Q: What does r²SCAN give for Co diffusion along the Σ7 (0001) twist grain boundary in hcp Ru (remark: this method missed its lab check)?
A: The E_m of the substitutional Co–Ru vacancy pair along [3-1-20] is 1.61 eV and the E_m of the substitutional Co–Ru vacancy pair along [-15-40] is 1.61 eV.